Computed values

formula & space group & system & functional & remark & result \\
\hline
AsTe & Fm$\bar{3}$m, No. 225 & +0.5% biaxial strain in the (001) plane & rev-vdW-DF2 & without LO-TO splitting & highest phonon wavenumber at q = 0 (without LO–TO splitting) 132 cm⁻¹ \\
magnesium zinc sulfide MgZn$_2$S$_3$ & P3m1, No. 156 & - & DFT (PBEsol) & - & frequency of the lowest Γ-point optical mode (negative values denote imaginary frequencies) 55.47 cm⁻¹; average high-frequency dielectric constant 5.374; orientationally averaged refractive index in the long-wavelength limit 2.318; Δn (n$_e$ − n$_o$) -0.037 \\
tin arsenide SnAs & Fm$\bar{3}$m, No. 225 & on the lattice of SnSb & WC & - & DOS within ~0.2 eV of E$_F$ 0.473 states/eV per atom; mean Fermi speed 11.36 10⁵ m/s \\
Tl$_2$ClI & Amm2, No. 38 & -4.5% uniaxial strain along [100], other dimensions held & MACE-MPA-0 (machine-learned potential) & - & E$_{strained}$ − E$_{unstrained}$ 6.270 meV per atom; tension-positive uniaxial stress -1.187 GPa \\
Pb2ZrSnO6 & Amm2 & - & PET-OMAD-S (machine-learned potential) & - & volume 14.0 A^3/atom \\
CaTiAsBr & Pmm2 & - & r2SCAN meta-GGA & doubtful: the run may have ended in a false, metastable or unconverged electronic or spin state & net spin moment 0.09 μB per atom \\
titanium vanadium oxide TiVO$_4$ & Pmn2$_1$, No. 31 & +0.5% biaxial strain in the (001) plane & MACE-MPA-0 (machine-learned potential) & - & volume 10.6 A^3/atom \\
HgZn7SeTe7 & Pm & +2% uniaxial strain along [001] & PET-OMat-S (machine-learned potential) & - & E$_{strained}$ − E$_{unstrained}$ 2.709 meV per atom; tension-positive uniaxial stress 1.464 GPa \\